First-principles data

| compound | space group | theory | absorption cross section per unit volume of a small sphere in water from 400 to 700 nm [μm²/μm³] | absorption cross section per unit volume of a small sphere in water from 700 to 1350 nm [μm²/μm³] |
|---|---|---|---|---|
| Ca3Pd4Al4 | I-43m | DFT (r2SCAN) | 27 | 6.0 |
| Sc3Ni3Zn | Cmcm | DFT (r2SCAN) | 17 | 5.5 |
| RuPdGaAl | Pmmm, orthorhombic | DFT (r2SCAN) | 17 | 6.4 |
| La4ThP5 | I4/m | r2SCAN+rVV10 | 9.9 | 3.2 |
| MnCo₂PtN | P4/mmm, tetragonal | DFT (r2SCAN) | 13 | 4.8 |
| Mg₃Pd₃Ga₂ | Cmcm, orthorhombic | DFT (r2SCAN) | 25 | 2.6 |
| La₃Mg₃PdAu₂ | P6̄2m, hexagonal | DFT (r2SCAN) | 27 | 5.5 |
| Cu₂PSe₄ | I4̄2m, tetragonal | DFT (r2SCAN) | 6.2 | 10 |
| RbKPb₂Bi₂ | Imm2, orthorhombic | r2SCAN+rVV10 | 33 | 3.0 |
| Sr₂Pd₃ | Cmce, orthorhombic | DFT (r2SCAN) | 18 | 5.7 |
| Zr₆NbPd₅ | Immm, orthorhombic | DFT (r2SCAN) | 20 | 4.0 |
| Y₃Pd₂In | P4/mmm, tetragonal | DFT (r2SCAN) | 22 | 8.2 |